Simulation summary

gaseous Pd(thd)2 (thd: 2,2,6,6-tetramethyl-3,5-heptanedionato) was studied in PBE0-D3(BJ), where its Pd-L bond length (L bound through O) equals 1.972 Å, its IAO net atomic charge on the central palladium atom equals 0.88 e and its q_Bader(Pd), central atom equals 1.00 e.

gaseous Pd(O2CH) (name: (formato)palladium) was studied in ωB97X-D3(BJ), where its center-to-ligand Pd-O separation equals 2.181 Å and its θ_O-Pd-O equals 61 degrees.

gaseous PdO⁺ (quartet, cation of: palladium monoxide) was studied in ωB97X-D3(BJ), where its R_Pd–O equals 1.779 Å.

gaseous Pd(OH)2 (name: dihydroxopalladium) was studied in ωB97X-D3(BJ), where its center-to-ligand Pd-O separation equals 1.889 Å and its θ_O-Pd-O equals 180 degrees.